{"formula": "GeSi2C2Sn", "sg": "P3m1", "case": "neutral C vacancy (next to 4 Si), 24-atom cell", "xc": "AM05", "density of states within about 0.4 eV of the Fermi level [states/eV per atom]": 0.190}
{"formula": "Co2PBr", "sg": "P-6m2", "case": "Fe substituting for Co, 25% Fe", "xc": "GGA-PBE", "density of states within about 0.4 eV of the Fermi level [states/eV per atom]": 0.857, "spin polarisation near the Fermi level [%]": -24.83, "largest spin moment on one atom [μB]": 2.082}
{"formula": "trigonal MoWTaP₃", "sg": "P3m1, trigonal", "case": "neutral tantalum self-interstitial, supercell size: 24 atoms", "xc": "GGA-PBE", "density of states within about 0.4 eV of the Fermi level [states/eV per atom]": 0.464}
{"formula": "1T-TiSe2", "sg": "P-3m1", "case": "under -3.6% of biaxial strain in the (0001) plane", "xc": "optB88-vdW", "density of states within about 0.4 eV of the Fermi level [states/eV per atom]": 0.349}
{"formula": "tetragonal AlPd₄RuI₂", "sg": "I4/mmm, tetragonal", "case": "neutral ruthenium vacancy, supercell size: 32 atoms", "xc": "GGA-PBE", "density of states within about 0.4 eV of the Fermi level [states/eV per atom]": 0.777}
{"formula": "WTi3Se5Te2S", "sg": "P3m1", "xc": "GGA-PBE", "density of states within about 0.4 eV of the Fermi level [states/eV per atom]": 0.466}
{"formula": "triclinic Al₅Mo", "sg": "P1̄, triclinic", "case": "neutral aluminum vacancy (next to 10 Al and 2 Mo), supercell size: 36 atoms", "xc": "r²SCAN", "density of states within about 0.4 eV of the Fermi level [states/eV per atom]": 0.198}
{"formula": "tetragonal Cu₃Ni₃Sb₂", "sg": "P4̄m2, tetragonal", "case": "silicon replacing antimony (next to 4 Cu and 8 Ni), dopant: Si, 25%", "xc": "GGA-PBEsol", "density of states within about 0.4 eV of the Fermi level [states/eV per atom]": 0.556}